DFT results

Sr₄Zn₂SbAsBi₂ (Cm) | r2SCAN meta-GGA (remark: doubtful: the cell and its end members may not have kept one structure) | ΔH_mix relative to Sr₂ZnAsBi (Cmc21) and Sr₂ZnSbBi (Cmc21) 5.120 meV per atom